Formula & Space group & System & Method & Remark & Result \\
\hline
In3Al2AsSb4 & R3m & - & HSE06 & - & calculated minimum direct band gap 0.341 eV; hole effective mass m$_h$* harmonically averaged over directions 0.102 m_0 \\
AsCsZn & C2/m & at 1 GPa & mBJ & - & calculated minimum direct band gap 1.769 eV \\
zirconium silicate (ZrSiO$_4$) & I$\bar{4}$m2 & - & r2SCAN & - & calculated minimum direct band gap 5.438 eV \\
B$_2$GeMgN$_4$ & I$\bar{4}$2m & at 16 GPa & PBEsol & - & calculated minimum direct band gap 3.179 eV \\
LuO$_8$Si$_2$Ta & I$\bar{4}$m2 & - & B1WC & - & calculated minimum direct band gap 5.130 eV \\
rhombohedral BiAlO3 & R3c & +0.8% biaxial strain in the (11-20) plane & DD-RSH-CAM & - & calculated minimum direct band gap 5.122 eV \\
ordered Ba$_2$Si$_{0.5}$Ge$_{0.5}$S$_2$Se$_2$ & Pm & -0.75% [010] uniaxial strain & HSE06 & - & calculated minimum direct band gap 3.161 eV \\
GaAl3As3Sb & Cm & - & TPSSh & - & calculated minimum direct band gap 1.641 eV \\
AsIrTe & Pmn2$_1$ & +1% equibiaxial strain in (100) & rSCAN & doubtful: the gap is so narrow that the bands may be crossed or inverted & calculated minimum direct band gap 1.536 eV \\
Br$_2$FLa & P6$_3$/mmc & -0.75% [11$\bar{2}$0] uniaxial strain & r2SCAN+rVV10 & - & calculated minimum direct band gap 4.097 eV \\
rhombohedral potassium niobate & R3m & -1.5% [1$\bar{1}$00] uniaxial strain & r2SCAN & - & calculated minimum direct band gap 3.437 eV \\
AgK$_2$Sb & Cmcm & -1.5% [100] uniaxial strain & HSE06 & - & calculated minimum direct band gap 1.948 eV; E$_{strain}$ 0.960 meV atom⁻¹; tension-positive uniaxial stress -0.572 GPa \\